C14H22I2N2O4PtS2 (P-1) | r²SCAN+rVV10 | N 2p PDOS per atom integrated over occupied states: 3.5 | VBM-referenced center of mass of the occupied N 2p partial DOS: -6.20 eV | H 1s PDOS per atom integrated over occupied states: 0.6 | VBM-referenced center of mass of the occupied H 1s partial DOS: -6.27 eV | Pt 5d PDOS per atom integrated over occupied states: 8.7 | VBM-referenced center of mass of the occupied Pt 5d partial DOS: -1.83 eV
queitite (Pb4Zn2Si3O11(SO4)) | r2SCAN | Si 3p PDOS per atom integrated over occupied states: 0.9 | VBM-referenced center of mass of the occupied Si 3p partial DOS: -4.45 eV | S 3p PDOS per atom integrated over occupied states: 1.2 | VBM-referenced center of mass of the occupied S 3p partial DOS: -6.48 eV | O 2p PDOS per atom integrated over occupied states: 5.1 | VBM-referenced center of mass of the occupied O 2p partial DOS: -3.00 eV
MnRhVO6 (P-31c, no. 163) | r²SCAN+U | O 2p PDOS per atom integrated over occupied states: 4.8 | VBM-referenced center of mass of the occupied O 2p partial DOS: -3.97 eV
Tl2Po5 (C2/m) | r²SCAN+rVV10 | Tl 6s PDOS per atom integrated over occupied states: 1.9 | occupied Tl 6s band center relative to the Fermi level: -5.28 eV | Tl 6p PDOS per atom integrated over occupied states: 1.2 | occupied Tl 6p band center relative to the Fermi level: -3.46 eV | Po 6p PDOS per atom integrated over occupied states: 4.0 | occupied Po 6p band center relative to the Fermi level: -2.43 eV